Calculated properties

* Mo2SSeTe2 (space group P1, #1), P(Se), 1/6 substitution: hybrid DFT (HSE06) theoretical widest gap near the Fermi level 0.757 eV, theoretical gap between filled and empty levels 0.000 eV